Calculated properties

GeInSbTe4 (I-4m2) by DFT-PBE -> formation energy from the elements -0.06 eV atom⁻¹